Hafnium at the silicon position in 3C-SiC (neutral defects at 1e20 cm⁻³) was studied in HSE06 (partly with r2SCAN force constants) + T-matrix and Boltzmann transport (remark: the same calculation in r2SCAN missed its lab check; from a small supercell, whose images affect the defect strongly), where its phonon thermal conductivity degradation (T = 300 K) equals 68 % and its added lattice thermal resistivity Δ(1/κL) at 300 K equals 3.9 m K/kW.
Substitutional fluorine in diamond (C) (q = +1, defect density 1×10²⁰ cm⁻³, without phonon-carrier scattering) was studied in PBEsol (partly with r2SCAN force constants) + T-matrix and Boltzmann transport (remark: the same calculation in r2SCAN missed its lab check on dopants that give free carriers; from a small supercell, whose images affect the defect strongly), where its phonon thermal conductivity degradation (T = 300 K) equals 71 % and its added lattice thermal resistivity Δ(1/κL) at 300 K equals 1.0 m K/kW.
Within r2SCAN + T-matrix and Boltzmann transport, calcium at the gallium position in ZnInGaO4 [R3m, No. 160] (ordered cell, q = -1, no phonon-electron scattering, n_def = 1e20 cm⁻³, isotropic average) (remark: this method missed its lab check on dopants that give free carriers; the defect's scattering is probably a little low; the real, disordered material conducts heat much less well; probably a little high, from the phonon mesh) is found to have a phonon thermal conductivity degradation (T = 300 K) of 11 % and an added lattice thermal resistivity Δ(1/κL) at 300 K of 4.9 m K/kW.